O vacancy near the interface of monoclinic HfO₂(001) on amorphous SiO₂, m-HfO₂ side of interface 2, defect-interface separation 0.8 Å by TASK (remark: one site in one model; one charge is only metastable; the same calculation in HSE06 missed its lab check) → transition level above valence band of monoclinic HfO2 (-1/-2) 5.53 eV